Nd₇B₈C₈TeSeS₃ (P1)
functional: r2SCAN+rVV10
bulk modulus B: 127 GPa